According to PBE+D3, Al6GaSbAs6 in Imm2, No. 44 has a me* of 0.10 m₀.
At the GGA-PBE level, SnGe3S2Se2 in Pm, No. 6 shows a me* of 0.22 m₀.